First-principles data

When Ge2SiO6 (C2) (compare: mixture) is calculated with RPBE against the same mixture, the energy in RPBE above the mixture of its competing phases is -43 meV per atom. When the barium thorium carbide Ba2ThC6 (C2/c) (compare: mixture) is calculated with RPBE against the same mixture, the energy in RPBE above the mixture of its competing phases is 50 meV per atom. When intermetallic LaCo2Ga8 (Pbam) (compare: mixture) is calculated with RPBE against the same mixture, the energy in RPBE above the mixture of its competing phases is -8 meV per atom. We ran RPBE against the same mixture on Sr3MgV2O9 (P-3m1) (compare: mixture) and found that its energy in RPBE above the mixture of its competing phases is 161 meV per atom. We ran RPBE against the same mixture on Mo5SiSb2 (I4/mcm) (compare: mixture) and found that its energy in RPBE above the mixture of its competing phases is 260 meV per atom. When the chromium nitride Cr2N (P-31m) (compare: mixture) is calculated with RPBE against the same mixture, the energy in RPBE above the mixture of its competing phases is -27 meV per atom. We ran RPBE against the same mixture on Ba2Pd2In (C2/c) (compare: mixture) and found that its energy in RPBE above the mixture of its competing phases is -7 meV per atom. When spinel MgRh2O4 (Fd-3m) (compare: mixture) is calculated with RPBE against the same mixture, the energy in RPBE above the mixture of its competing phases is -37 meV per atom.